DFT results

DFT-PBE gives a V_Se[0] center (next to 2 Al and 1 Ga) in a sheet of Al2InGaSe4 (32-atom cell, from the pure elements) a formation energy of 3.23 eV.

DFT-PBE predicts that a neutral B interstitial in Mg3ZnIn2 in P-62m (36-atom cell, from the pure elements) (remark: doubtful) has a formation energy of 1.65 eV.

DFT-PBE gives a V_Y[0] center in MgY2Ge2 in P4/mbm (30-atom cell, from the pure elements) (remark: doubtful: it includes the strain energy of another functional's geometry) a formation energy of 3.44 eV.

AM05 gives a neutral As-on-Si antisite in FeSiAs in F-43m (24-atom cell, from the pure elements) a formation energy of 0.37 eV.

MS2 gives an O_i[0] center in TiHfCN in R3m (28-atom cell, from the pure elements) (remark: doubtful: it includes the strain energy of another functional's geometry) a formation energy of 0.40 eV.

PET-OMAD-S (machine-learned potential) predicts that a V_Ba[0] center in BaAl2 in Fd-3m (24-atom cell, Al-rich) has a formation energy of 1.35 eV.

PET-OMat-S (machine-learned potential) predicts that a S_Se[0] center in Pb2SSe in R-3m (under +1.5% of biaxial strain in the (0001) plane ({111} on the underlying cubic axes), 28-atom cell, from the pure elements) has a formation energy of 0.04 eV.

DFT (r2SCAN) gives a Pd_i[0] center in PdSeS in Pca21 (24-atom cell, from the pure elements) (remark: doubtful: it includes the strain energy of another functional's geometry) a formation energy of 1.19 eV.

DFT-PBE gives a V_P[0] center (next to 1 Al and 3 Ga) in Ga3AlP4 in Amm2 (32-atom cell, from the pure elements) a formation energy of 3.50 eV.

DFT (LDA) predicts that a Mg_Si[0] center in chalcopyrite MgSiN2 (32-atom cell, from the pure elements) (remark: doubtful: it includes the strain energy of another functional's geometry) has a formation energy of 6.36 eV.

r2SCAN+D3(BJ) gives a V_Se[0] center (next to 2 Mo and 1 Nb) in Nb2WMoSe8 in Pmm2 (24-atom cell, from the pure elements) (remark: doubtful: the cells may differ in a second way, such as a distortion that only some of them made, so their differences needn't come from the stated change) a formation energy of 3.07 eV.

vdW-DF2 gives a H_i[0] center in ZnV2O6 in C2 (36-atom cell, from the pure elements) (remark: doubtful: it includes the strain energy of another functional's geometry) a formation energy of -0.14 eV.